Calculated properties

Crystal & System & Method & Remark & Core-level N 1s binding energy (from the vacuum level of the adsorbate-free surface, calibrated to one measured line) [eV] \\
\hline
α-cristobalite SiO$_2$(101) with 4.9 Q³ silanols/nm² & N atom (in C7H17HfN2O2; bonded to 2 C and Hf; one of 2 alike) of the adsorbed product of the step O-Hf(NEtMe)3* + HCOOH → O-Hf(NEtMe)2(O2CH)* + HNEtMe (earlier: Hf(NEtMe)4 binds at O-H and loses NEtMe as HNEtMe), coverage 0.61 per nm² & PBEsol ΔSCF on r2SCAN+rVV10 geometries & its lab check passed, but had no case like this; the product may have lower forms & 403.48 \\